Simulation summary

gaseous In(NH2), name: amidoindium by binary-encounter-Bethe (BEB) theory on Hartree-Fock orbitals with an ωB97M-V threshold (remark: not checked against measurements) -> Maxwellian electron-impact ionization rate coefficient at Te = 2 eV 6.1e-16 m³/s, Maxwellian electron-impact ionization rate coefficient at Te = 3 eV 3.5e-15 m³/s, Maxwellian electron-impact ionization rate coefficient at Te = 5 eV 1.6e-14 m³/s